First-principles data

Formula  Case  Theory  Remark  Result
clean Mo(110) surface  reaction Mo(C6H6)2 → C12H11Mo* + H* (by C-H scission) at a full inhibitor layer of (dimethylamino)trimethylsilane (bound by SiMe3(NMe2) → SiC5H14N* + ½ H2; 2.0 per nm²), less one molecule per cell,, 1.54 nm² cell  optB88-vdW//r2SCAN+rVV10  not checked against measurements; a structure isn't fully relaxed  E_TS − E(separated reactants) -2.60 eV; ΔE_TS, inhibited minus uninhibited surface, each at its best site 0.03 eV; ΔE_rxn (separated reactants → adsorbed products) -3.24 eV
a-Si2N2O  reaction Si-O + HF → Si-F + H-O of one molecule with one Si-O bond, at one 1.63 Å bond picked for a low transition state, with the attacked Si bonded to 3 O and 1 N, and the leaving O to 2 Si at an angle of 120° to the bond  r2SCAN+rVV10  barely checked against measurements; a learned potential made the glass; probably about 0.2 eV too low, to judge by coupled cluster on molecules; the attacked bond doesn't fully break  saddle-point energy (isolated molecule + pristine glass taken as zero) 0.01 eV; E_TS − E(lowest state of the molecule beside the bond) 0.63 eV
a-Si3N4 slab terminated by NH2 (4.3 nm⁻²) and NH (4.3 nm⁻²)  reaction N-H* + WCl5 → N-WCl4* + HCl at a full inhibitor layer of acetylacetone (enol) (bound by Hacac + NH2* → C5H7O2* + NH3; 3.4 per nm²), 1.16 nm² cell  r2SCAN+rVV10  not checked against measurements; a structure isn't fully relaxed; from a constrained structure, not a true saddle; its edge-sharing tetrahedra may be unusually reactive; one patch of a glass that a learned potential made; other bonds change too; the slab has a lower form  E_TS − E(separated reactants) 2.83 eV; ΔE‡ (from the adsorbed state) 4.52 eV; ΔE_TS, inhibited minus uninhibited surface, each at its best site 4.27 eV
SiBCN (amorphous, 8 at% H, model formula Si28B24N54C8H10)  reaction B-N + HF → B-F + H-N of one molecule with one B-N bond, lowest found in a search over such bonds  r2SCAN+rVV10  barely checked against measurements; the glass is a bond-switching model; this glass's gap and easiest reactions may be those of defects; probably about 0.2 eV too low, to judge by coupled cluster on molecules; the molecule may have easier ways to react; the attacked bond doesn't fully break  saddle-point energy (isolated molecule + pristine glass taken as zero) -0.62 eV
bare Co(0001)  reaction Ru(tmm)(CO)3 → Ru(tmm)(CO)2* + CO* (Ru(tmm)(CO)3 = tricarbonyl(trimethylenemethane)ruthenium) at a full inhibitor layer of (dimethylamino)trimethylsilane (bound by SiMe3(NMe2) → SiC5H14N* + ½ H2; 2.0 per nm²), 1.47 nm² cell  optB88-vdW//r2SCAN+rVV10  not checked against measurements; the inhibitors move aside, over an unknown barrier; the top may be a constrained point on the way into the layer  E_TS − E(separated reactants) -0.36 eV; ΔE_TS, inhibited minus uninhibited surface, each at its best site 1.87 eV
model of the native oxide film on cobalt, wurtzite CoO(0001) with bridging OH at a surface density of 5.7 nm⁻²  reaction [C4H9S]* + MoCl5 → Cl* + [C4H9S]MoCl4 at a full inhibitor layer of butanethiol (bound by BuSH + OH* → C4H9S* + H2O; 5.7 per nm²), less one molecule per cell,, 1.40 nm² cell  HSE06-D3(BJ)//r2SCAN+rVV10  not checked against measurements; from a constrained structure, not a true saddle; its electronic state is in doubt; the top may be a constrained point on the way into the layer  E_TS − E(separated reactants) 0.51 eV
bare TiN(100)  reaction MoCl5 → MoCl4* + Cl* at a full inhibitor layer of 1,2,4-triazole (bound by triazole → C2H2N3* + ½ H2; 5.6 per nm²), 1.78 nm² cell  optB88-vdW//r2SCAN+rVV10  not checked against measurements; its electronic state is in doubt  E_TS − E(separated reactants) 0.43 eV; ΔE‡ (from the adsorbed state) 1.87 eV; ΔE_TS, inhibited minus uninhibited surface, each at its best site 5.50 eV; ΔE_rxn (separated reactants → adsorbed products) -1.17 eV
a-SiO2 (4.1 OH/nm²)  reaction [CH3O3S]* + Mo(CO)6 → [CH3O3S]Mo(CO)5* + CO at a full inhibitor layer of methanesulfonic acid (bound by MeSO3H + OH* → CH3SO3* + H2O; 3.4 per nm²), less one molecule per cell,, 1.45 nm² cell  rev-vdW-DF2//r2SCAN+rVV10  not checked against measurements; one patch of a glass that a learned potential made; the slab has a lower form  E_TS − E(separated reactants) 0.87 eV; ΔE‡ (from the adsorbed state) 1.66 eV; ΔE_rxn (separated reactants → adsorbed products) 0.51 eV; ΔE_r for non-interacting reactants going to non-interacting products 0.66 eV
amorphous Al2O3 with 7.2 OH per nm²  reaction Mo(CO)6 → Mo(CO)5* + CO at a full inhibitor layer of butyl(dimethylamino)dimethylsilane (bound by SiMe2(nBu)(NMe2) + H* → SiC6H15* + C2H7N; 2.7 per nm²), less one molecule per cell,, 1.11 nm² cell  optB88-vdW//r2SCAN+rVV10  not checked against measurements; one patch of a glass that a learned potential made; the reference layer relaxed to a lower form; the slab has a lower form  E_TS − E(separated reactants) 1.00 eV; ΔE‡ (from the adsorbed state) 1.64 eV; ΔE_rxn (separated reactants → adsorbed products) 0.11 eV; ΔE_r for non-interacting reactants going to non-interacting products 0.33 eV
a-HfO2  reaction Hf-O + CH3OH → Hf-OCH3 + H-O of one molecule with one Hf-O bond, at one 2.4 Å bond picked for a low transition state, with the attacked Hf bonded to 6 O, and the leaving O to 4 Hf at angles of 88°, 122° and 132° to the bond  r2SCAN on r2SCAN+rVV10 geometries  barely checked against measurements; a learned potential made the glass; other bonds change too; probably about 0.2 eV too low, to judge by coupled cluster on molecules; the search is unsure in glasses with a metal; the attacked bond doesn't fully break  saddle-point energy (isolated molecule + pristine glass taken as zero) 1.27 eV; E_TS − E(lowest state of the molecule beside the bond) 0.89 eV
hydroxylated monoclinic ZrO2(-111) facet bearing 4.5 bridging OH groups per square nanometer  reaction [C4H10O3P]H* + HfCl4 → [C4H10O3P]HfCl3* + HCl at a full inhibitor layer of butylphosphonic acid (bound by BuPO3H2 + OH* → PC4H10O3* + H2O; 4.5 per nm²), less one molecule per cell,, 1.33 nm² cell  ωB97M-V//r2SCAN+rVV10  not checked against measurements; an unconfirmed saddle; the reference layer relaxed to a lower form  E_TS − E(separated reactants) 0.17 eV; ΔE‡ (from the adsorbed state) 0.68 eV
organosilicate glass (SiCOH) with two methyl groups to three Si (modelled as Si27C18O45H54)  reaction Si-O + NH3 → Si-NH2 + H-O of one molecule with one Si-O bond, at one 1.63 Å bond picked as typical, with the attacked Si bonded to 3 O and 1 C, and the leaving O to 2 Si at an angle of 148° to the bond  PBE0-D3(BJ) on r2SCAN+rVV10 geometries  barely checked against measurements; the glass is a bond-switching model; probably about 0.2 eV too low, to judge by coupled cluster on molecules  saddle-point energy (isolated molecule + pristine glass taken as zero) 1.76 eV; E_TS − E(lowest state of the molecule beside the bond) 1.92 eV
clean C54-TiSi2(001) surface  reaction HfCp2Cl2 → Hf(C5H5)Cl2* + C5H5* (with further changes of bonds; HfCp2Cl2 = dichlorobis(cyclopentadienyl)hafnium), 1.57 nm² cell  optB88-vdW//r2SCAN+rVV10  r2SCAN+rVV10 missed its lab check on barriers; a higher saddle may lie on the way; other bonds change too; the saddle may be that of another motion; the slab has a lower form  E_TS − E(separated reactants) -2.39 eV; largest on-path barrier, referenced to a local minimum along the path 0.02 eV
bare Cu(111)  reaction HfI4 → HfI3* + I* at a full inhibitor layer of 3-hexyne (bound by hexyne → C6H9* + ½ H2; 2.7 per nm²), less one molecule per cell,, 1.48 nm² cell  r2SCAN+rVV10  not checked against measurements; the inhibitors move aside, over an unknown barrier  E_TS − E(separated reactants) -2.63 eV; ΔE‡ (from the adsorbed state) 0.09 eV; ΔE_TS, inhibited minus uninhibited surface, each at its best site 0.00 eV; ΔE_rxn (separated reactants → adsorbed products) -3.07 eV
H-terminated Si(110) with one H per top-layer Si atom  etch step I(g) → I (on its neighbour Si), with the surface's Si-Si parted (the first reaction of I• near the Si-Si chain bond of (*Si)(*SiH)2SiI), 1.25 nm² cell  r2SCAN+rVV10  this method missed its lab check on barriers; a barrierless path may exist; another bond may react more easily; semilocal DFT tends to lower or remove radicals' barriers; without the halogen atom's spin-orbit coupling  transition-state energy vs. reactants at infinite separation -0.27 eV
amorphous organosilicate dielectric (SiCOH) with a CH2 bridge fraction of 0.25 (model composition Si32C16O48H32)  reaction Si-O + HF → Si-F + H-O of one molecule with one Si-O bond, mean over 3 typical bonds  r2SCAN+rVV10  barely checked against measurements; the glass is a bond-switching model; probably about 0.2 eV too low, to judge by coupled cluster on molecules  saddle-point energy (isolated molecule + pristine glass taken as zero) 1.01 eV; E_TS − E(lowest state of the molecule beside the bond) 1.51 eV